Calculated properties

PBEsol run on HfO2: the (−111) surface of monoclinic HfO2 with 2 F, 2 N, 1 O and 1 H added, structure 6333c2 finished: E_rel (start = 0) = -9.14 eV
PBEsol run on Si: silicon with 2 B and 1 N added, and 2 Si removed, in charge state −1, structure fec7cb finished: E_rel (start = 0) = -0.39 eV